Computed values

interstitial H at the asymmetric 52.2° grain boundary (3 -4 0)/(2 -11 10) (Σ75) in fcc Cu, site ranked 3 of 151 from the most stable by a learned potential, 1.04 solute atoms per nm² by r2SCAN + Landauer transport (remark: this method missed its lab check on pure metals' clean boundaries; may depend on the cell's size; may not be converged) → Δγ_GB (specific resistance change from the clean GB) 0.002 fΩ m², RA 0.198 fΩ m², average electron reflection coefficient 18.8 %, Landauer–Büttiker conductance per unit area 0.9487 ×10¹⁵ S/m²
Ti at the symmetric Σ9 (114)[1-10] tilt GB in Mo (bcc), substitutional at Mo site, 1.19 solute atoms/nm² by LAK + Landauer transport (remark: the same calculation in r2SCAN missed its lab check on pure metals' clean boundaries; may not be converged) → Δγ_GB (specific resistance change from the clean GB) -0.021 fΩ m², RA 0.938 fΩ m², average electron reflection coefficient 52.6 %, Landauer–Büttiker conductance per unit area 0.5610 ×10¹⁵ S/m²
hcp Ru Σ7 (21-30)[0001] symmetric tilt GB with Zn at the boundary, substitutional at Ru site, 1.64 solute atoms/nm² by LAK + Landauer transport (remark: the same calculation in r2SCAN missed its lab check on pure metals' clean boundaries; may not be converged) → Δγ_GB (specific resistance change from the clean GB) 0.14 fΩ m², RA 0.719 fΩ m², average electron reflection coefficient 51.4 %, Landauer–Büttiker conductance per unit area 0.7145 ×10¹⁵ S/m²